Calculated properties

| formula | case | theory | result |
|---|---|---|---|
| Ta(110) (clean surface) | ordered monolayer of C6H6O (R-OH → RO* + ½ H2, R = phenyl), 5.21 molecules/nm², 2 per cell | rev-vdW-DF2 | mean number of bonds to the surface 3 per molecule; mean bond length from the molecule's O to the surface's Ta 2.26 Å |
| Ir(111) (clean surface) | ordered monolayer of the carboxylic acid C3H6O2 (R-COOH → RCOO* + ½ H2, R = ethyl), 4.49 molecules/nm², 2 per cell | rev-vdW-DF2 | mean number of bonds to the surface 2 per molecule; mean bond length from the molecule's O to the surface's Ir 2.11 Å |
| bare Pt(111) | ordered monolayer of the thiol C2H6S (R-SH → RS* + ½ H2, R = ethyl), 3.75 molecules per nm², 1 per cell | rev-vdW-DF2 | mean number of bonds to the surface 3 per molecule; mean bond length from the molecule's S to the surface's Pt 2.52 Å |